Simulation summary

[PBE+D3] ordered AlAs0.5Sb0.5 in P-4m2, No. 115, fixed Ga2AsSb cell (remark: without LO-TO splitting): highest optical phonon frequency at Γ = 355 cm⁻¹
[MACE-MPA-0+D3(BJ) (machine-learned potential)] AlN3ScY in P3m1, No. 156 (remark: without LO-TO splitting): highest optical phonon frequency at Γ = 668 cm⁻¹